Simulation summary

compound & space group & functional & E(lowest coplanar or collinear) − E(noncoplanar) [meV per magnetic atom] & ∠(Si, Sj) for the closest spins that are neither parallel nor antiparallel [deg] & magnetisation with non-collinear order allowed [T] & energy gain of the most stable spin configuration, collinear or otherwise, over ferromagnetic alignment [meV per magnetic atom] \\
\hline
CuCr₂O₄ & I4₁/amd, No. 141 & r²SCAN+U & 0.0 & 112 & 0.39 & 95 \\